DFT results

formula, system, method, Sharvin conductance per unit area through the (001) plane [×10¹⁵ S/m²], Sharvin conductance per unit area through the (100) plane [×10¹⁵ S/m²], Sharvin conductance per unit area through the (010) plane [×10¹⁵ S/m²], Sharvin conductance per unit area through the (110) plane [×10¹⁵ S/m²], Sharvin conductance per unit area through the (101) plane [×10¹⁵ S/m²], Sharvin conductance per unit area through the (011) plane [×10¹⁵ S/m²]
CrB-type zirconium monosilicide, "r2SCAN-relaxed structure, c < a < b", GGA-PBEsol, 0.351, 0.310, 0.307, 0.316, 0.307, 0.354